Calculated properties

compound	symmetry	theory	bulk modulus [GPa]
Ag2ZnGeTe4	I-4, No. 82	DFT (r2SCAN)	46
K3TiS3	C2/m, No. 12	DFT (r2SCAN)	24